First-principles data

Calculations on an N atom (in C8H25N4Sn; bonded to 2 C and Sn; accepting an H bond from O) of reacted Sn(NMe2)4 (turned into C8H25N4Sn (with H from the slab, on Hf and O)) on amorphous HfO2 with 6.7 OH per nm² (coverage 0.84 per nm²) with HSE06 ΔSCF on r2SCAN+rVV10 geometries (remark: not checked against measurements; one small patch, and a learned potential made the glass; other products may be lower) yield a core-level N 1s binding-energy shift (relative to N bonded to 2 C and Sn in gaseous Sn(NMe2)4) of -0.53 eV.